Calculated properties

crystal, system, method, remark, thermochemical onset at 0 K [eV]
gas-phase ion-pair formation e⁻ + YPhCl2 → YPhCl⁺ + Cl⁻ + e⁻, -, ωB97M-V//ωB97X-D3(BJ), not checked against measurements, 7.59
gas-phase dissociative electron attachment e⁻ + SeCl(OtBu) → Se(OtBu)⁻ + Cl, -, ωB97M-V//ωB97X-D3(BJ), not checked against measurements, 0.86
gas-phase dissociative electron attachment e⁻ + SbMe2(tBu) → SbMe2 + tBu⁻, -, ωB97M-V//ωB97X-D3(BJ), not checked against measurements, 2.29
gas-phase dissociative ionization e⁻ + Zr(OMe)3(OSiMe3) → Zr(OMe)3⁺ + OSiMe3 + 2 e⁻, -, ωB97M-V//ωB97X-D3(BJ), not checked against measurements, 11.55
gas-phase dissociative electron attachment e⁻ + Mg(OH)(dmap) → Mg(OH) + dmap⁻, dmap: 1-dimethylamino-2-propoxo, B2GP-PLYP-D3(BJ)//ωB97X-D3(BJ), not checked against measurements, 3.11
the gas-phase dissociative ionization e⁻ + GaF3(NHMe2) → GaF2(NHMe2)⁺ + F + 2 e⁻, -, CCSD(T)//ωB97X-D3(BJ), not checked against measurements, 12.57
gas-phase negative ion formation via e⁻ + TaClBr4 → TaBr4⁻ + Cl, -, CCSD(T)//ωB97X-D3(BJ), not checked against measurements, 1.37
gas-phase dissociative ionization e⁻ + Pd(OH)(Me-amd) → Pd(Me-amd)⁺ + OH + 2 e⁻, "Me-amd: N,N'-dimethylacetamidinato", B2GP-PLYP-D3(BJ)//ωB97X-D3(BJ), not checked against measurements, 9.43
gas-phase ion-pair formation e⁻ + SiCl2·C5H5N → SiCl2⁻ + C5H5N⁺ + e⁻, py: pyridine, CCSD(T)//ωB97X-D3(BJ), not checked against measurements, 9.06
gas-phase dissociative electron attachment e⁻ + NbF5(PMe3) → NbF4(PMe3)⁻ + F, -, PBE0-D3(BJ)//ωB97X-D3(BJ), not checked against measurements, 4.32
gas-phase dissociative electron attachment e⁻ + P(NH2)(NHtBu)2 → P(NHtBu)2 + NH2⁻, -, ωB97M-V//ωB97X-D3(BJ), not checked against measurements, 2.80
gas-phase dissociative electron attachment e⁻ + CoCp(CO)(thf) → Co(CO)(thf)⁻ (as loosely held pieces) + Cp, thf: tetrahydrofuran, PBE0-D3(BJ)//ωB97X-D3(BJ), not checked against measurements; a ground state's spin is unsure, 3.20
the gas-phase ion-pair formation e⁻ + BCl2(hmds) → BCl(hmds)⁺ + Cl⁻ + e⁻, hmds: bis(trimethylsilyl)amido, B2GP-PLYP-D3(BJ)//ωB97X-D3(BJ), not checked against measurements, 6.68
gas-phase dissociative ionization e⁻ + HfCl(NMe2) → HfCl + NMe2⁺ (rearranged) + 2 e⁻, -, PBE0-D3(BJ)//ωB97X-D3(BJ), not checked against measurements; the spin-orbit correction may lower a closed shell slightly too much, 9.89
the gas-phase dissociative ionization e⁻ + LaCl2(NHtBu) → LaCl(NHtBu)⁺ + Cl + 2 e⁻, -, B2GP-PLYP-D3(BJ)//ωB97X-D3(BJ), not checked against measurements, 10.41
the gas-phase dissociative ionization e⁻ + AsCl2(OiPr) → AsCl(OiPr) + Cl⁺ + 2 e⁻, -, ωB97M-V//ωB97X-D3(BJ), not checked against measurements, 16.39
gas-phase dissociative ionization e⁻ + VH(OEt)3 → VH(OEt)2⁺ + OEt + 2 e⁻, -, ωB97M-V//ωB97X-D3(BJ), not checked against measurements; a structure keeps a stray imaginary mode, 10.62
the gas-phase dissociative electron attachment e⁻ + Ti(NHtBu)(OMe)3 → Ti(OMe)3 + NHtBu⁻, -, PBE0-D3(BJ)//ωB97X-D3(BJ), not checked against measurements, 2.56
gas-phase dissociative ionization e⁻ + HfCl(NMe2)3 → HfCl(NMe2)2 + NMe2⁺ (rearranged) + 2 e⁻, -, PBE0-D3(BJ)//ωB97X-D3(BJ), not checked against measurements, 9.93
the gas-phase dissociative electron attachment e⁻ + CrO2H(NMe2) → CrO2H⁻ + NMe2, -, CCSD(T)//ωB97X-D3(BJ), not checked against measurements; some of this molecule's thresholds have a large triples correction, 0.90
gas-phase dissociative electron attachment e⁻ + Ti(SiH3)(NMe2)3 → Ti(SiH3)(NMe2)2⁻ + NMe2, -, ωB97M-V//ωB97X-D3(BJ), not checked against measurements, 2.58
the gas-phase dissociative ionization e⁻ + Hf(NMe2)3(OSiH3) → Hf(NMe2)3 + SiH3O⁺ (rearranged) + 2 e⁻, -, ωB97M-V//ωB97X-D3(BJ), not checked against measurements, 12.35
the gas-phase dissociative electron attachment e⁻ + PtMe2(PMe3) → PtMe(PMe3)⁻ + CH3, -, r²SCAN-D4//ωB97X-D3(BJ), not checked against measurements, 0.64
gas-phase ion-pair formation e⁻ + WCl5(NMe3) → WCl5⁻ + NMe3⁺ + e⁻, -, r²SCAN-D4//ωB97X-D3(BJ), not checked against measurements, 5.34
gas-phase dissociative ionization e⁻ + ScCl3(NHMe2) → ScCl2(NHMe2) + Cl⁺ + 2 e⁻, -, CCSD(T)//ωB97X-D3(BJ), not checked against measurements, 18.47
the gas-phase ion-pair formation e⁻ + CoCp(CO)(NMe3) → CoCp(NMe3)⁻ (as loosely held pieces) + CO⁺ + e⁻, -, ωB97M-V//ωB97X-D3(BJ), not checked against measurements; a ground state's spin is unsure, 15.84
dissociative ionization of gaseous Co(CO)(NO)(N2) by electron impact to give Co(CO)(N2) + NO⁺ + 2 e⁻, -, CCSD(T)//ωB97X-D3(BJ), not checked against measurements; some of this molecule's thresholds have a large triples correction, 10.81
gas-phase dissociative ionization e⁻ + NbF5(NHMe2) → NbF5 + HNMe2⁺ + 2 e⁻, -, ωB97M-V//ωB97X-D3(BJ), not checked against measurements, 9.58
gas-phase dissociative electron attachment e⁻ + Co(CO)(NO)(thf) → Co(NO)(thf)⁻ (as loosely held pieces) + CO, thf: tetrahydrofuran, r²SCAN-D4//ωB97X-D3(BJ), not checked against measurements, 1.96
the gas-phase dissociative electron attachment e⁻ + In(OH)(Me-amd)2 → In(OH)(Me-amd) + Me-amd⁻, "Me-amd: N,N'-dimethylacetamidinato", r²SCAN-D4//ωB97X-D3(BJ), not checked against measurements, 1.45
gas-phase dissociative electron attachment e⁻ + Hf(NiPr2)(OMe)3 → Hf(OMe)3⁻ + NiPr2, -, PBE0-D3(BJ)//ωB97X-D3(BJ), not checked against measurements, 3.52
gas-phase dissociative electron attachment e⁻ + La(OH)(OEt)2 → La(OH)(OEt) + OEt⁻, -, B2GP-PLYP-D3(BJ)//ωB97X-D3(BJ), not checked against measurements, 3.00